Calculations on MgGa2Te4 (I422) (at 4 GPa) with MS2 yield a DOS near E_F (about ±0.2 eV) of 0.075 states/eV per atom.
Calculations on Co4Pt4Ni (I4/mmm) with GGA-PBEsol yield a V/N of 12.7 A^3/atom.
With RS-DDH, we obtain for Rb4HfSe4 (I-42m) (+0.75% biaxial strain in the (001) plane) a computed min. direct gap of 4.365 eV.
Calculations on the Ni-In compound Ni3In (I4/mmm) with GGA-PBEsol yield a V/N of 12.5 A^3/atom.
With HSE06, we obtain for the Co-Pd-Mn compound Co4Pd3Mn2 (C2/m) (remark: doubtful: it includes the strain energy of another functional's geometry) a formation energy from the elements of -0.21 eV per atom.
Calculations on OsSe4 (C2/m) with SCAN (remark: doubtful: it includes the strain energy of another functional's geometry) yield a formation energy from the elements of -0.01 eV per atom.
With GGA-PBEsol, we obtain for Ca3GeSe4 (P4/mmm) (fixed Ca3SnSe4 cell) an elastic modulus C33 of 100.4 GPa, an elastic modulus C44 of 23.65 GPa, a ν (Hill average) of 0.215, a longitudinal wave velocity of the polycrystalline aggregate of 4.584 km/s, a v_t (polycrystal) of 2.763 km/s and a Debye temperature derived from elastic moduli of 308.0 K.
With PET-OMAD-S (machine-learned potential), we obtain for the Sc-Ni compound ScNi (Pm-3m) an incompressibility of 111 GPa.
Calculations on Cu3AsS2Se2 (Fmm2) ((100) biaxial strain, ε = +0.8%) with r²SCAN yield a DOS near E_F (about ±0.2 eV) of 0.183 states/eV per atom, a strain energy of 0.990 meV per atom and a half-trace of the in-plane stress tensor (compression negative) of 1.103 GPa.
Calculations on Nb2MoPt (P4/mmm) with r²SCAN yield a V/N of 16.7 A^3/atom.
Calculations on GdSbSO2 (Cm) with SCAN0 yield a largest on-site spin moment of 6.872 μB.
Calculations on Mn3AlTe6 (Pm) (at 1.5 GPa) with GGA-PBEsol yield a distance from Te to its farthest first-shell neighbor of 2.828 Å and a relative volume change of -4.421 %.
With rev-vdW-DF2, we obtain for Na2PdCl6 (R-3) a unit cell dimension a of 6.721 Å, a lattice constant c of 16.09 Å, a ρ of 2.890 g/cc and an average nearest-neighbor distance of 2.451 Å.
Calculations on the Ni-Cu-Al compound Ni3CuAl2 (P3m1) ((11-20) biaxial strain, ε = -1.2%) with LDA yield a V/N of 11.2 A^3/atom.
With r²SCAN, we obtain for LaZn2GeO (Cmcm) a DOS near E_F (about ±0.2 eV) of 0.267 states/eV per atom.
With HSE06, we obtain for Zn4Se2STe (I-42m) a computed band-gap energy of 2.40 eV.
Calculations on the Ta-Nb-Mo-Co compound TaNb2MoCo8 (P3m1) (at a pressure of 2.5 GPa) with HSE06 yield a computed band-gap energy of 0.00 eV.
With r²SCAN, we obtain for Pb3GeS3Se (R3m) a ρ of 7.040 g/cc, an average nearest-neighbor distance of 2.865 Å, a unit cell dimension a of 4.146 Å, a lattice constant c of 41.32 Å and an average nearest-neighbor distance at the 6-coordinate Ge site of 2.800 Å.
With HSE06, we obtain for SrHfGe2O6 (F-43m) (fixed SrHfPb2O6 cell) a computed min. direct gap of 3.132 eV.
Calculations on LaNi2Sb2 (lanthanum nickel antimonide) (I4/mmm) with HSE06 yield a DOS near E_F (about ±0.2 eV) of 0.292 states/eV per atom.
Calculations on Cd3Zn3S2Se4 (Pm) with Stillinger-Weber (force field) yield a V/N of 24.1 A^3/atom.
With optB86b-vdW, we obtain for MnPd (P4/mmm) (+1.5% uniaxial strain along [001]) a DOS near E_F (about ±0.4 eV) of 0.559 states/eV per atom, a largest on-site spin moment of 3.643 μB, a strain energy of 1.053 meV per atom and a uniaxial stress (tension positive) of 1.705 GPa. When unstrained MnPd (CuAuI type, P4/mmm) is measured, the ordered moment is 4.4 μB (for Mn, 298 K, neutron diffraction).
Calculations on Fe5Pt3 (I-4m2) (at 3 GPa) with GGA-PBEsol yield a net magnetization of 1.81 μB per atom.
With GGA-PBEsol, we obtain for In3GaAs2Sb2 (Pmm2) (-0.5% uniaxial strain parallel to [010]) a strain energy of 0.202 meV per atom and a uniaxial stress (tension positive) of -0.287 GPa.